DFT results

[r2SCAN meta-GGA] ScAl (space group Pm-3m), Y migration by the vacancy mechanism, starting from Y on Al's site and a vacancy of Al, whose lowest pair has Y moved to Sc's site: Bader charge on Y in the most stable configuration = 1.23 e, Y magnetic moment in the lowest-energy configuration = 0.08 Bohr magnetons, defect relaxation volume in the ground state = 17.3 Å3, minimum Y-Al distance in the ground state = 2.95 Å, minimum Y-Sc distance in the ground state = 3.20 Å